DFT results

1. SnPb$_3$ in P$\bar{4}$m2, tetragonal: r2SCAN+rVV10 density 7.78 g cm⁻³, formation energy ΔE$_{cp}$ relative to the most competing phases 207 meV atom⁻¹, E$_{coh}$ 2.99 eV/atom, density of states at the Fermi energy 0.19 per eV per atom
2. Hf$_4$C$_3$ in C2/m, monoclinic: r2SCAN+rVV10 average volume per atom 14.2 A^3/atom
3. ErInO3 in P63cm, temperature: 300, mass of: Er, mass: 45.0: Boltzmann equation in r2SCAN, with Er's mass set to 45 coherence fraction κ$_C$/(κ$_P$ + κ$_C$) at room temperature from r2SCAN BTE calculations with one element's mass modified 5.10 %, Γ$_{4ph}$/Γ$_{total}$ of heat-carrying phonons at room temperature (r2SCAN, BTE, mass of one element changed) 3.0 %, mean free path Λ$_{50}$ at which the normalized cumulative κ$_{lat}$ reaches 0.5 (r²SCAN BTE, one element's mass modified, T = 300 K) 69.8 nm, κ$_L$ along a at room temperature (BTE, r2SCAN, one element's mass modified) 12.33 W/(m K), b-axis lattice thermal conductivity at room temperature (BTE, r2SCAN) with the atomic mass of one element changed 12.33 W/(m K), κ$_{ph}$ ∥ c (300 K, phonon BTE, DFT-r2SCAN, modified mass for one element) 12.72 W/(m K)
4. B2 GaNi: r²SCAN formation energy per atom -0.36 eV/atom; vs lab value: formation enthalpy -91 kJ/mol (B2)
5. GeAsN$_3$ in P2$_1$, monoclinic: HSE06 computed direct gap E$_g$^dir 4.19 eV, density 4.74 g cm⁻³, formation energy ΔE$_{cp}$ relative to the most competing phases 416 meV atom⁻¹
6. Hf4N in Pm-3m, (310) surface: r²SCAN surface energy γ 2.21 J/m²
7. PdGd in Cmcm, orthorhombic: r²SCAN density 9.58 g cm⁻³, formation energy ΔE$_{cp}$ relative to the most competing phases -62 meV atom⁻¹, E$_{coh}$ 4.91 eV/atom
8. InZnGeAs$_3$ (106) in I$\bar{4}$2d, tetragonal: r²SCAN surface energy γ 0.66 J/m²
9. TcMoHf in Cmcm, orthorhombic: r2SCAN+rVV10 average volume per atom 17.2 A^3/atom
10. LaScGe2O7 in C2: r²SCAN κ$_L$ along a at room temperature (BTE, r2SCAN) 4.20 W/(m K), r2SCAN lattice thermal conductivity κ$_L$ in the b direction at room temperature from the phonon Boltzmann equation 2.99 W/(m K), lattice thermal conductivity κ$_L$ in the c direction at room temperature from the phonon BTE with the r2SCAN functional 4.14 W/(m K), κ-weighted median phonon MFP (r2SCAN, BTE, 300 K) 24.5 nm, average LTC at room temperature excluding isotope scattering, from r2SCAN Boltzmann transport calculations 3.84 W/(m K), fractional four-phonon contribution to the inverse lifetime of heat-carrying phonons at room temperature from Boltzmann transport theory at the r2SCAN level 11.0 %
11. Sc4CoTe in Pnma: r2SCAN+rVV10 (remark: the magnetic order is undecided) highest magnetic moment on any atom 0.33 μ_B, magnetization 0.00 T, unsigned degree of spin polarisation at E$_F$ 0.00 %, energy of the lowest non-ferromagnetic order relative to the ferromagnetic state -1 meV per magnetic atom
12. ZnSc$_2$Si$_3$ in Fmmm, orthorhombic: r2SCAN, with independent particles Im(ñ) of the film at 193 nm 2.65, real part of the film's complex refractive index at 193 nm 1.54